{"compound": "SiH3OC(CF3)(CHC(CF3)(O)) surface species on Ir(111)", "method": "rev-vdW-DF2", "remark": "some starts fell apart, so it may be short-lived", "change in zero-point energy upon adsorption [eV]": 0.02, "q_Bader(ads) [e]": -0.04, "work function change upon adsorption at one adsorbate per 1.61 nm² [eV]": -0.02, "maximum harmonic vibrational wavenumber of the adsorbate [cm-1]": 3136}
{"compound": "Gd-doped wurtzite AlN with Gd on 8.33% of cation sites", "system": "biaxially strained (+1%) (0001) film, single Al44Gd4N48 SQS, coherent polarization reversal through the layered hexagonal phase", "method": "r2SCAN+rVV10", "remark": "not checked against measurements", "activation barrier for ferroelectric switching [meV per formula unit]": 354.1, "reaction energy of polarization switching, E_final − E_initial, without dopant rearrangement [meV per formula unit]": 0.7}
{"compound": "amorphous InGaZnO4 generated with a cooling rate of 270 K/ps", "system": "Ga atom (bonded to 4 O; 3.47 Å from the defect) at an O vacancy (charge +2; the missing O was bonded to 2 In and 1 Ga; nearest metals Ga at 1.9 Å, In at 2.4 Å, In at 2.6 Å, Ga at 3.5 Å and Ga at 3.5 Å)", "method": "r²SCAN", "remark": "such values missed their lab check; a learned potential made the glass; the sign means little, as η is near 1", "C_Q(⁷¹Ga) [MHz]": 16.4, "electric field gradient asymmetry parameter": 0.91}
{"compound": "gas-phase oxidative addition of CH3CH2I to PtCl2(CO) to form Pt(C2H5)Cl2I(CO)", "method": "PBE0-D3(BJ)//ωB97X-D3(BJ)", "remark": "the same calculation in ωB97M-V missed its lab check on transition metals' reaction enthalpies", "heat of reaction ΔH at 298 K [kJ/mol]": -75.6}
{"compound": "magnesium oxide (MgO)", "space_group": "#225", "system": "iron substitutional on magnesium", "method": "DD-RSH-CAM", "remark": "this method missed its lab check on levels", "emission FWHM at 300 K for hole capture in charge state 0 [eV]": 0.80}
{"compound": "monoclinic hafnium oxide", "system": "pair made of a fluorine substitutional on oxygen and a vacancy on the oxygen sublattice, O sites: CN = 3 to Hf, d_avg = 2.08 Å, and CN = 3 to Hf, d_avg = 2.08 Å, M = 0 μB (q = +3), 1 μB (q = +2)", "method": "HISS", "remark": "the pair isn't bound at some charges; such values missed their lab check", "ΔE_rel at q = +3, initial geometry q = +2 [eV]": 1.40, "dimensionless Huang–Rhys coupling constant S for the defect relaxing in charge state +3 from its charge +2 geometry": 46, "effective mode energy in charge state +3, one-dimensional +3/+2 configuration coordinate [meV]": 26, "ΔE_rel at q = +2, initial geometry q = +3 [eV]": 1.40, "dimensionless Huang–Rhys coupling constant S for the defect relaxing in charge state +2 from its charge +3 geometry": 45, "effective mode energy in charge state +2, one-dimensional +3/+2 configuration coordinate [meV]": 27}
{"compound": "amorphous phase of In-Ga-Zn-O with 5:1:3 cation stoichiometry", "system": "In atom (bonded to 6 O; 3.92 Å from the defect) at interstitial H (charge -1; as H on metal; nearest metals Zn at 1.7 Å, In at 1.9 Å, In at 2.9 Å, Zn at 3.1 Å and In at 3.5 Å)", "method": "r²SCAN", "remark": "such values missed their lab check, which had only other elements; a learned potential made the glass; usually not the lowest form at this charge; includes a lasting rearrangement of the glass", "¹¹⁵In NQCC (C_Q) [MHz]": 134, "electric field gradient asymmetry parameter": 0.73}
{"compound": "MoO2Cl2 adsorbed on Si-terminated tetragonal MoSi2(112) precovered with 19.4 Mo per nm²", "system": "1.24 nm² cell", "method": "RPBE//rev-vdW-DF2", "remark": "the same calculation in rev-vdW-DF2 missed its lab check on clean surfaces; the surface itself rearranges; an adsorbed state may be short-lived; it may split as it lands", "adsorption energy E_ads (negative = bound) [eV]": -5.02}